First-principles data

Calculations on S substituting for Si at the coincidence interface of tetragonal MoSi2(110) with Ti(0001) (one impurity atom per 0.71 nm², near-coincidence match of 4:9 surface cells, in-plane rotation 0.1°, misfit accommodated by straining the titanium 2.8% and 2.5%) with DFT (r2SCAN) (remark: not checked against measurements; an idealized interface, with no sites tried inside the Ti; a lower structure may exist; a lower, rearranged form isn't counted; the conductor would break within itself first) yield a free-surface segregation energy from a substitutional site in bulk MoSi2 (negative if bound) (solute on the Ti fracture surface) of -4.27 eV.
Calculations on Mo substituting for Si at the coincidence interface of tetragonal MoSi₂(110) with Ta-terminated WC-type TaN(0001) (one antisite atom per 0.71 nm², 4:9 coincidence of surface cells, 0.1° rotation, TaN strained by 2.8% and 2.5%) with DFT (r2SCAN) (remark: not checked against measurements; an idealized interface, with no sites tried inside the TaN; the host has moments that may be an artifact; the conductor would break within itself first) yield a free-surface segregation energy from a substitutional site in bulk MoSi2 (negative if bound) (antisite atom on the TaN fracture surface) of -1.60 eV.
With DFT (r2SCAN), we obtain for As substituting for Si at the coincidence interface of tetragonal MoSi2(110) with Si-terminated 3C-SiC(111) (areal solute density 1/0.71 nm⁻², commensurate 4:9 surface cells, θ = 0.1°, ε(SiC) = -2%, -2.3%) (remark: not checked against measurements; an idealized interface, with no sites tried inside the SiC) a free-surface segregation energy (substitutional, bulk MoSi₂ reference, solute on the MoSi₂ fracture face, negative = binding) of -0.88 eV.